DFT results

Calculations on ytterbium(II) bromide (Pbcn) (at T = 300 K) with r2SCAN+rVV10 yield a third- to second-order force ratio F$_3$/F$_2$ in percent at classical thermal displacements of 26, a percent of heat-carrying phonon scattering due to four-phonon processes of 17 and a percent of lattice heat conduction due to interband phonon tunneling of 15. With DFT-r2SCAN, we obtain for YBi2O4I (P4/mmm) (at 600 K) a third- to second-order force ratio F$_3$/F$_2$ in percent at classical thermal displacements of 22, a percent of heat-carrying phonon scattering due to four-phonon processes of 19 and a percent of lattice heat conduction due to interband phonon tunneling of 11. Calculations on Ta$_2$RuPtSn$_2$ (I$\bar{4}$2d) (at T = 300 K) with DFT-r2SCAN yield a third- to second-order force ratio F$_3$/F$_2$ in percent at classical thermal displacements of 12, a percent of heat-carrying phonon scattering due to four-phonon processes of 3 and a percent of lattice heat conduction due to interband phonon tunneling of 2. Calculations on barium hexafluorostannate (R$\bar{3}$) (at T = 300 K) with DFT-r2SCAN yield a third- to second-order force ratio F$_3$/F$_2$ in percent at classical thermal displacements of 19, a percent of heat-carrying phonon scattering due to four-phonon processes of 16 and a percent of lattice heat conduction due to interband phonon tunneling of 13.